formula & space group & theory & remark & formation energy [eV/atom] \\
\hline
Nb3 Re1 S6 Se2 & No. 44 & rVV10 & - & -0.96 \\
Al1 Ir1 Rh1 Ti1 & No. 119 & HSE & - & -1.24 \\
wurtzite-derived zinc silicon nitride & - & HSE & - & -0.92 \\
Mo3NbSe8 & P-6m2 & r2SCAN+D3(BJ) & - & -0.80 \\
I1 Mg1 Sb1 Te2 & No. 12 & HSE & - & -0.63 \\
Al6 Ti5 & No. 65 & r²SCAN & - & -0.40 \\
Co4 Nb1 Ti5 & No. 123 & r²SCAN & doubtful: it includes the strain energy of another functional's geometry & -0.31 \\
Ni5 Si2 Y2 & No. 123 & SevenNet-l3i5 (machine-learned potential) & - & -0.57 \\